DFT results

According to r2SCAN+rVV10 on rescaled rev-vdW-DF2 geometries, N-terminated ε-TaN(10-11) with subsurface interstitial F (the most weakly bound atom of an adsorbed layer of 4.8 F atoms/nm² (4 per cell), with the others left on the surface, most stable site up to 2.15 Å deep) (remark: the same calculation in rev-vdW-DF2 missed its lab check on pure metals; metastable, as a structure with a displaced host atom lies lower) has an energy relative to the F adatom of 3.74 eV.

At the rev-vdW-DF2 level, an interstitial F atom in the subsurface layers of the Ni/Si-terminated NiSi(010) slab (axes b < a < c, the most weakly bound atom of an adsorbed layer of 5.2 F atoms/nm² (3 per cell), with the others left on the surface, most stable site 2.15 to 4.3 Å deep) (remark: this method missed its lab check on pure metals) shows an energy relative to the F adatom of 4.13 eV.

According to RPBE on rescaled rev-vdW-DF2 geometries, atomic fluorine incorporated interstitially just below the Si-terminated (111) facet of NiSi2 (the most weakly bound atom of an adsorbed layer of 5.9 F atoms/nm² (3 per cell), with the others left on the surface, most stable site up to 2.58 Å deep) (remark: the same calculation in rev-vdW-DF2 missed its lab check on pure metals) has an energy relative to the F adatom of 3.32 eV.

According to BEEF-vdW on rescaled rev-vdW-DF2 geometries, atomic fluorine incorporated interstitially just below the Sc-terminated (010) facet of ScSi (axes c < a < b, the most weakly bound atom of an adsorbed layer of 10.3 F atoms/nm² (6 per cell), with the others left on the surface, most stable site 2.15 to 4.3 Å deep) (remark: the same calculation in rev-vdW-DF2 missed its lab check on pure metals) has an energy relative to the F adatom of 1.25 eV.

According to BEEF-vdW on rescaled rev-vdW-DF2 geometries, atomic fluorine occupying a subsurface interstice of the stepped Mo(321) facet (the most weakly bound atom of an adsorbed layer of 10.8 F atoms/nm² (6 per cell), with the others left on the surface, most stable site up to 2.15 Å deep) (remark: the same calculation in rev-vdW-DF2 missed its lab check on pure metals) has an energy relative to the F adatom of 4.75 eV.

At the BEEF-vdW on rescaled rev-vdW-DF2 geometries level, F occupying an interstitial site under the (131) surface of TiSi2 in the C54 structure with mixed Si/Ti termination (axes a < b < c, the most weakly bound atom of an adsorbed layer of 5.4 F atoms/nm² (4 per cell), with the others left on the surface, most stable site up to 2.15 Å deep) (remark: the same calculation in rev-vdW-DF2 missed its lab check on pure metals) shows an energy relative to the F adatom of 2.58 eV.